Calculated properties

Crystal  Symmetry  System  Method  Remark  Result
Ti2NbSn  P4_2/mmc  point defect As_Sn, 1 out of 8  HSE  -  average DOS within approximately ±0.4 eV of the Fermi level 0.891 states/eV per atom
HfTaS2Se2  C2/m  -  r2SCAN+D3(BJ)  -  average DOS within approximately ±0.4 eV of the Fermi level 0.360 states/eV per atom
In5Al2Sb7  P1  -  PBE0  -  theoretical maximum bandgap in the neighbourhood of the Fermi energy 1.554 eV; theoretical occupied-unoccupied gap 1.554 eV
Ag2HgSnS2Te2  C2  point defect Tl_Hg, 1 out of 4  HSE  -  theoretical occupied-unoccupied gap 0.000 eV
Na3LiN12  C2/m  -  r2SCAN+D3(BJ)  -  harmonic mean of the directional hole effective masses 2.141 m₀
CaAs2  P2_1/m  -  MACE-MPA-0 (machine-learned potential)  -  G_VRH 26.14 GPa; polycrystalline Young's modulus (Hill) 66.37 GPa; Poisson's ratio from the Hill-averaged bulk and shear moduli 0.269; polycrystalline longitudinal sound velocity 4.251 km/s; transverse sound velocity vt of the polycrystalline aggregate 2.388 km/s; elastic Debye temperature θD 278.5 K
TiV2WN2  Imm2  (100) surface plane, 5.9 Å thick  GGA-PBEsol  -  average DOS within approximately ±0.2 eV of the Fermi level 1.075 states/eV per atom
Pd7Al3  C2/m  -  LDA  doubtful: it includes the strain energy of another functional's geometry  ΔHf -0.76 eV per atom